Simulation summary

| formula | case | method | remark | result |
|---|---|---|---|---|
| As2Se3 in the amorphous state | reaction Se-Se + HF → Se-F + H-Se of one molecule with one Se-Se bond, at one 2.35 Å bond picked for a low transition state, for a low product and as typical, with the attacked Se bonded to 1 Se and 1 As, and the leaving Se to 1 Se and 1 As at an angle of 101° to the bond | PBE0-D3(BJ) on r²SCAN+rVV10 geometries | a learned potential made the glass | calculated gap of the cell at Γ (before the molecule comes) 2.53 eV; calculated gap of the cell at Γ (with the molecule beside it, before it reacts) 2.49 eV |
| In2O3 in the amorphous state | reaction In-O + NH3 → In-NH2 + H-O of one molecule with one In-O bond, reacting bond 2.15 Å, picked for a low product, attacked In CN(O) = 6, leaving O CN(In) = 4, angles to the bond 95°/103°/124° | PBE0-D3(BJ) on r²SCAN+rVV10 geometries | a learned potential made the glass; leaves out any barrier to the bond's final parting | calculated gap of the cell at Γ (at the transition state) 2.69 eV |
| HfSiO4 in the amorphous state | reaction Si-O + CH3OH → Si-OCH3 + H-O of one molecule with one Si-O bond, one representative bond, r = 1.63 Å, attacked atom Si (neighbors O ×4), leaving atom O (neighbors Si ×1, Hf ×1, bond angle 137°) | r²SCAN+rVV10 | a learned potential made the glass; the highest of 2 saddles; the attacked bond doesn't fully break; a higher saddle may lie on the way | calculated gap of the cell at Γ (at the transition state) 4.36 eV |
| borosilicate glass (Si30B8O72 model, Si:B = 15:4) | reaction B-O + H2 → B-H + H-O of one molecule with one B-O bond, at one 1.37 Å bond between the attacked B (bonded to 3 O) and the leaving O (bonded to 1 B and 1 Si, bond angle 124°), selected for its low transition state | PBE0-D3(BJ) on r²SCAN+rVV10 geometries | the glass is a bond-switching model | calculated gap of the cell at Γ (before the molecule comes) 8.24 eV; calculated gap of the cell at Γ (with the molecule beside it, before it reacts) 8.30 eV; calculated gap of the cell at Γ (at the transition state) 8.04 eV; calculated gap of the cell at Γ (in the product) 8.06 eV |
| WO3 in the amorphous state | reaction W-O + H2 → W-H + H-O of one molecule with one W-O bond, attack on W bonded to 6 O, cleaving one typical 1.83 Å bond to O that bridges 2 W at 112° | PBE0-D3(BJ) on r²SCAN+rVV10 geometries | a learned potential made the glass; its cells are open ones, with large voids | calculated gap of the cell at Γ (before the molecule comes) 4.34 eV; calculated gap of the cell at Γ (with the molecule beside it, before it reacts) 4.34 eV |
| La2Si2O7 in the amorphous state | reaction Si-O + HF → Si-F + H-O of one molecule with one Si-O bond, at one 1.64 Å bond selected for low product energy, attacked Si coordinated by 4 O, leaving O by 1 Si and 2 La, its other bonds at 96° and 108° to the breaking bond | PBE0-D3(BJ) on r²SCAN+rVV10 geometries | a learned potential made the glass | calculated gap of the cell at Γ (before the molecule comes) 6.59 eV; calculated gap of the cell at Γ (with the molecule beside it, before it reacts) 6.63 eV; calculated gap of the cell at Γ (in the product) 6.59 eV |
| Hf2Si2O5N2 in the amorphous state | reaction Hf-N + H2 → Hf-H + H-N of one molecule with one Hf-N bond, one typical bond, r = 2.46 Å, θ(Hf–N–X) = 94°/94°/127°, nearest neighbors of attacked Hf: 5 O and 3 N, of leaving N: 1 Si and 3 Hf | PBE0-D3(BJ) on r²SCAN+rVV10 geometries | a learned potential made the glass; a higher saddle may lie on the way | calculated gap of the cell at Γ (at the transition state) 5.00 eV |
| TiSi2O6 in the amorphous state | reaction Si-O + H2O → Si-OH + H-O of one molecule with one Si-O bond, one representative bond, r = 1.61 Å, attacked atom Si (neighbors O ×4), leaving atom O (neighbors Si ×1, Ti ×1, bond angle 139°) | PBE0-D3(BJ) on r²SCAN+rVV10 geometries | a learned potential made the glass; the attacked bond doesn't fully break | calculated gap of the cell at Γ (in the product) 5.80 eV |